Simulation summary

Compound & Symmetry & Case & Method & Remark & Result \\
\hline
ferroelectric LiTaO3 & R3c, rhombohedral & Li-site Cu (Cu_Li) & r²SCAN & the spin is unsure & number of unpaired electrons (q = +4) 0.0; number of unpaired electrons (q = +3) 1; number of unpaired electrons (q = +2) 2; number of unpaired electrons (q = +1) 1; number of unpaired electrons (q = 0) 0.0; Cu local moment for q = +3 (PAW sphere) 0.46 μB \\
MgO & - & Mg-site Ba (Ba_Mg) & r²SCAN & - & nearest-neighbour distance d_NN of Ba (neighbour: O), charge +1 2.27 Å; magnitude of the Ba displacement from its lattice site for defect charge +1 0.00 Å; nearest-neighbour distance d_NN of Ba (neighbour: O), charge 0 2.37 Å; magnitude of the Ba displacement from its lattice site for defect charge 0 0.00 Å \\